ordered Ge$_{0.5}$Si$_{0.5}$O$_{2}$ in C2, #5, under uniaxial strain of +2.4% in the [100] direction, other dimensions fixed / optB88-vdW / calculated band gap E$_{g}$: 3.9 eV
FePd4 in R-3m, on the lattice of FeCu4 / DFT-PBE / average nearest-neighbour interatomic distance: 2.508 Å / avg. NN distance at the Pd site (12 neighbors): 2.578 Å
ordered W$_{0.5}$Mo$_{0.5}$O$_{3}$ in Imma, #74, under uniaxial strain of +1.5% in the [010] direction, other dimensions fixed / DFT-r2SCAN / average nearest-neighbour interatomic distance: 1.818 Å / shortest Mo–X distance (X in the first shell): 1.720 Å / longest Mo–neighbour distance in the first coordination sphere: 1.922 Å
GeSi$_{2}$N$_{4}$ in Cc, #9 / HSE06@PBE / calculated band gap E$_{g}$: 4.7 eV
Cr$_{3}$Mn$_{3}$Zn$_{2}$C$_{2}$ in P$\bar{4}$m2, #115 / DFT-PBE / density of states N(E) averaged over approximately E$_{F}$ ± 0.2 eV: 0.851 states/eV per atom / near-E$_{F}$ spin polarization: 20.53 % / maximum atom-resolved spin moment: 2.083 μB
Li$_{2}$CdSrH$_{6}$ in P4/mmm, #123 / DFT-PBEsol / mean atomic volume: 10 Å^3/atom
HgZn3S2Se2 in P3m1 / DFT-PBEsol / bulk modulus B: 66 GPa
molybdenum(IV) sulfide, ultrathin sheet / DFT-r2SCAN (remark: without LO-TO splitting) / top zone-centre optical mode: 468 1/cm